First-principles data

Compound	System	Functional	Remark	Surface energy per unit area [J m-2]
Heusler Rh₂CuSn	(110) facet, slab thickness = 8.7 Å	r2SCAN+SOC	doubtful: it includes the strain energy of another functional's geometry	1.7